First-principles data

Q: What does BLYP give for a (100) slab of V-phase AlSc2Si2 (thickness t = 9.8 Å)?
A: The WF is 2.80 eV.

Q: What does GGA-PBEsol give for the (100) surface of HfZr2N in Immm (9.9 Å film)?
A: The surface energy per unit area is 2.41 J/m2.

Q: What does r²SCAN give for trigonal F6K2Ru in P-3m1 (remark: doubtful: the run may have ended in a false, metastable or unconverged electronic or spin state)?
A: The DOS within ~0.4 eV of EF is 0.337 states/eV per atom and the near-EF spin polarization is -100 %.

Q: What does r²SCAN give for a (100) slab of monoclinic Ag3GaMgZn in P2_1/m (thickness t = 14.8 Å)?
A: The surface energy per unit area is 1.01 J/m2.

Q: What does r²SCAN give for a neutral palladium-on-zinc antisite (Pd_{Zn}) in rhombohedral Ir2PdSc4Zn in R-3m (supercell size: 32 atoms, reference: pure elements) (remark: doubtful)?
A: The formation enthalpy is -1.01 eV.

Q: What does AM05 give for Mg substituting for In in Au2InAl3 in P-4m2 (1 in 4)?
A: The DOS within ~0.4 eV of EF is 0.300 states/eV per atom.

Task: estimate the DFT-LDA result for a (010) slab of orthorhombic Mg2O3Zn in Ama2 (thickness t = 4.0 Å).
Answer: E_vac − E_VBM 5.92 eV

Q: What does r²SCAN give for Hg substituting for Ag in AgIBr2 in C2/m (1 in 8)?
A: The theoretical largest Eg near the Fermi energy is 0.251 eV and the theoretical energy separation between the highest filled and lowest empty states is 0.000 eV.

Q: What does GGA-PBEsol give for cubic AsNp4P3 in Im-3m?
A: The average volume per atom is 18.9 Å3/atom.

Q: What does r²SCAN give for a (110) slab of tetragonal Ca2CuLa in P4mm (thickness t = 10.2 Å)?
A: The surface energy per unit area is 0.61 J/m2.

Task: estimate the r2SCAN+SOC result for Li substituting for Zn (next to 4 Ca and 4 La) in CaLa2Zn3 in P4/mmm (1 in 12) (remark: doubtful: it includes the strain energy of another functional's geometry).
Answer: ΔE_sub 0.50 eV

Task: estimate the HSE result for monoclinic NdS6Y3 in P2_1/m.
Answer: maximum site-projected spin moment 2.997 μB

Q: What does r²SCAN give for a (100) slab of tetragonal BaGeInPd2 in P4/nmm (thickness t = 4.5 Å)?
A: The average nearest-neighbour interatomic distance is 2.633 Å, the extent of the slab's atomic coordinates along the surface normal is 2.658 Å and the smallest interatomic separation is 2.475 Å.

Q: What does TM give for a (11-20) slab of hexagonal AgC2Nb4Sn in P-6m2 (thickness t = 7.9 Å)?
A: The WF is 3.78 eV.

Task: estimate the vdW-DF-cx result for tin incorporated on the bismuth sublattice (Sn_{Bi}) in a sheet of Bi2In2Sb2Te9 (substituted fraction x = 1/4) (remark: doubtful: it includes the strain energy of another functional's geometry).
Answer: ΔE_sub 0.07 eV

Task: estimate the DFT-LDA result for platinum incorporated on the nickel sublattice (Pt_{Ni}) (site 1 of 2) in triclinic Ni2P3Zr2 in P-1 (substituted fraction x = 1/8) (remark: doubtful: it includes the strain energy of another functional's geometry).
Answer: ΔE_sub 0.57 eV